DFT results

## Ba5In4S7Te4 (Imm2, No. 44), substitutional Ga on the In site (Ga_In) (next to 2 S), site fraction 1/8
HSE results
lattice constant a: 4.386 Å
lattice constant b: 39.44 Å
lattice constant c: 7.397 Å
mean distance from the doped site to its 2 nearest neighbours: 2.254 Å
change in volume per atom: -0.779 %

## (11-20)-oriented AlAsGaP surface (P3m1, No. 156), 3.9 Å thick layer
PBEsol+D3 results
remark: doubtful: it includes the strain energy of another functional's geometry
surface energy: 0.8 J/m²

## O5Ru2 (C2/c, No. 15), substitutional F on the O site (F_O) (site 2 of 3), site fraction 1/20
r²SCAN results
lattice constant a: 12.20 Å
lattice constant b: 4.694 Å
lattice constant c: 5.265 Å
mean distance from the doped site to its 2 nearest neighbours: 2.009 Å
change in volume per atom: 0.420 %

## Au2Ge2In2Mg3 (Cm, No. 8)
GGA-PBEsol results
mean distance from Ge to its 4 nearest neighbours: 2.668 Å
mean distance from In to its 4 nearest neighbours: 2.727 Å